formula; symmetry; system; theory; result
Cd2HgO3; R-3m; -; r2SCAN (on a learned potential's structures, which DFT didn't relax again where its forces were small, with any size correction from that potential's own relaxations); diffusion barrier of interstitial copper along the most favourable path 0.684 eV
LiTa3O8; C2/c; (110) surface, atoms: as cut; r2SCAN+rVV10; "ionisation energy I at the semilocal level 10.08 eV; electron affinity E_ea calculated with a semilocal XC functional 6.16 eV"
Co2O16P5; P2/c; -; r2SCAN; "G-modulus 46 GPa; E-modulus 110 GPa"
B6Nb3Ti2; Amm2; -; r2SCAN; net magnetization 0.00 μB per atom